Simulation summary

We ran PBEsol on hexagonal Nb₄WC₂N₃ (space group P-6m2) and found that its lowest ω_opt(Γ) (< 0 if imaginary) is 98.10 cm-1, its ab-plane electron-phonon resistivity at room temperature is 19.84 μΩ·cm, its c-axis resistivity due to electron-phonon scattering at room temperature is 63.32 μΩ·cm, its electron-phonon coupling strength λ is 0.261 and its electronic mean free path at room temperature is 7.377 nm. We ran PBEsol on trigonal Cs₂LiInCl₆ (cesium lithium indium chloride) (space group P-3m1) and found that its lowest ω_opt(Γ) (< 0 if imaginary) is 32.97 cm-1, its mean clamped-ion dielectric constant is 2.992, its directionally averaged long-wavelength refractive index is 1.730 and its birefringence Δn (ne − no) is 0.006. When MoSi2-type Ti₂Pd (-2.25% uniaxial strain along [100]) is calculated with HSE06, the lowest ω_opt(Γ) (< 0 if imaginary) is 148.9 cm-1. We ran PET-OMAD-S (machine-learned potential) on orthorhombic CrB₄ (chromium boride) (space group Immm) (+1.6% biaxial strain in the (001) plane) and found that its lowest ω_opt(Γ) (< 0 if imaginary) is 408.5 cm-1. When Ta2Hf5 (space group I4/mmm) is calculated with r²SCAN, the lowest ω_opt(Γ) (< 0 if imaginary) is 51.95 cm-1. When Ti2Nb2Ru (space group R-3m) is calculated with PBEsol, the lowest ω_opt(Γ) (< 0 if imaginary) is 159.0 cm-1. We ran PET-OMat-S (machine-learned potential) on rhombohedral WV₂TaC₄ (tungsten vanadium tantalum carbide) (space group R3m) and found that its lowest ω_opt(Γ) (< 0 if imaginary) is 71.10 cm-1. We ran rVV10 on orthorhombic N₃Cl (space group Cmc2₁) (at 4 GPa) and found that its lowest ω_opt(Γ) (< 0 if imaginary) is 89.53 cm-1. When Ba2SnOS3 (space group Immm) is calculated with PBEsol, the lowest ω_opt(Γ) (< 0 if imaginary) is -65.62 cm-1. When trigonal CaPtWO₆ (calcium platinum tungsten oxide) (space group P312) is calculated with PBEsol, the lowest ω_opt(Γ) (< 0 if imaginary) is 105.4 cm-1, the mean clamped-ion dielectric constant is 5.491, the directionally averaged long-wavelength refractive index is 2.343 and the birefringence Δn (ne − no) is -0.621. When tetragonal MgPbC₄N₄S₄ (space group I-4) (on the lattice of MgHgC4N4S4) is calculated with PBEsol, the lowest ω_opt(Γ) (< 0 if imaginary) is -28.71 cm-1. We ran PET-MAD-S 1.6 (machine-learned potential) on tetragonal Ca-Y-Au compound CaY₂Au₃ (space group P4/mmm) and found that its lowest ω_opt(Γ) (< 0 if imaginary) is 39.06 cm-1.